## cubic Fe3Sn7 in Im-3m, no. 229, neutral Sn antisite on the Fe site, 40-atom cell
SCAN+rVV10 results
computed energy of the lowest unoccupied state relative to the highest occupied state: 0.000 eV

## wurtzite-stannite Cu2HgSiSe4, Tl-for-Hg substitution, 1 in 4
HSE06 results
remark: doubtful: it includes the strain energy of another functional's geometry
ΔE_sub: 0.62 eV

## Sr2NbN3 in C2/c, (001) surface, 12.5 Å film
sX-LDA results
computed smallest valence-to-conduction band gap at the same k-point: 2.400 eV

## Sr2Pt3AuGa4 in C222, Al substituting for Ga (site 2 of 3), 1 in 12
r2SCAN+SOC results
density of states within about 0.4 eV of the Fermi energy: 0.473 states/eV per atom

## rhombohedral RuAgF6 in R-3, no. 148, neutral native Ag interstitial, 32-atom cell
PBEsol results
net spin magnetization integrated over the cell: 11 μB
largest local magnetic moment (spin contribution): 1.866 μB

## monoclinic TiAu4 in C2/m, no. 12
HSE06 results
density of states within about 0.4 eV of the Fermi energy: 0.475 states/eV per atom

## La2AuGe in P4/mmm, neutral Au interstitial, 32-atom cell
HSE06 results
density of states within about 0.4 eV of the Fermi energy: 0.592 states/eV per atom

## hexagonal In3PAs2 in P6_3mc, no. 186, neutral As vacancy (site 1 of 2), 36-atom cell, from the pure elements
rMS-RPBEl results
remark: doubtful: it includes the strain energy of another functional's geometry
E_form: 2.15 eV

## monoclinic CaMg2Zn9 in C2/m, no. 12, Hg-for-Zn substitution (site 2 of 3), 1 in 27
GAM results
remark: doubtful: it includes the strain energy of another functional's geometry
ΔE_sub: 0.73 eV

## orthorhombic ordered In0.6Ga0.4As0.6Sb0.4 in Imm2, no. 44, (100) surface plane, 8.6 Å film
r²SCAN results
computed Eg: 0.87 eV

## rhombohedral CsPbAs in R3m, no. 160, (010) surface plane, 10.9 Å film
HSE06 results
computed smallest valence-to-conduction band gap at the same k-point: 1.052 eV

## Pd2MnTe4 in I41/amd, Sb substituting for Te, 1 in 16
HSE03 results
density of states within about 0.4 eV of the Fermi energy: 0.513 states/eV per atom
spin polarisation in the vicinity of the Fermi level: -15.98 %
net spin magnetization integrated over the cell: 15.75 μB
largest local magnetic moment (spin contribution): 4.489 μB

## orthorhombic Cd2SnO4 in Pbam, no. 55, neutral Sn vacancy, 28-atom cell, from the pure elements
SCAN results
remark: doubtful: it includes the strain energy of another functional's geometry
E_form: 11.20 eV

## monoclinic ordered Ta0.5Nb0.5WMo2 in P2/m, no. 10
HSE06 results
computed Eg: 0.00 eV

## tetragonal MoRh3Al2 in P4/mmm, no. 123, Ni-for-Rh substitution (13-fold site), 1 in 12
r2SCAN+rVV10 results
density of states within about 0.4 eV of the Fermi energy: 0.405 states/eV per atom

## NbAu2Ag, (110)-cut slab, about 8 Å thick, with Li for the outermost Ag
PBEsol results
⟨dNN⟩: 2.790 Å
geometric thickness (center to center of the outermost atoms): 6.401 Å
first-neighbor distance from a substitutional site to the film's host atoms: 2.890 Å

## trigonal SrCaNi3 in P3m1, no. 156, (11-20) surface plane, 8.0 Å film
PBEsol results
work function φ: 3.12 eV

## BaAg3In, (100)-cut slab, about 8 Å thick, with Cu for the outermost Ag
HSEsol+SOC results
density of states within about 0.2 eV of the Fermi energy: 0.430 states/eV per atom

## rhombohedral GeAs2Te4 in R-3m, no. 166, P-for-Ge substitution, 1 in 4
rVV10 results
remark: doubtful
ΔE_sub: 1.03 eV

## ZrTi2SnS8 in P3m1, neutral Ti vacancy (site 2 of 2), 36-atom cell
GAM results
computed widest DOS gap near the Fermi level EF: 0.433 eV
computed energy of the lowest unoccupied state relative to the highest occupied state: 0.433 eV

## MnCo4Pd in P2/m, (110) surface, 8.9 Å film
r²SCAN results
surface formation energy: 2.04 J m⁻²

## hexagonal Nb2IrCo3 in P6_3/mmc, no. 194, (10-10) surface plane, 8.2 Å film
PBEsol results
work function φ: 4.31 eV

## monoclinic ordered Sn0.5Ge0.5S0.375Se0.625 in Pm, no. 6, Te-for-S substitution (site 2 of 3), 1 in 6
r2SCAN+rVV10 results
lattice constant a: 9.060 Å
unit-cell edge length b: 3.939 Å
length of lattice vector c: 11.20 Å
mean dopant–neighbour distance over the 3 closest atoms: 2.822 Å
atomic volume change ΔΩ/Ω0: 2.098 %

## rhombohedral TiTa2NbMo4 in R-3m, no. 166, neutral Nb vacancy, 32-atom cell, from the pure elements
PET-OMAD-S (machine-learned potential) results
E_form: 4.26 eV